Within RPBE, an isolated Co adatom at a close-packed step edge of Ni(100) (remark: the same calculation in r2SCAN+rVV10 missed its lab check on metal adatoms) is found to have an adatom binding energy at the foot of the step, relative to the free atom (negative if bound) of -3.907 eV.